Simulation summary

Formula  Space group  Functional  Atomic volume [Å^3/atom]
Cd1 Ge1 In2 N4  Pc, no. 7  r²SCAN  14.3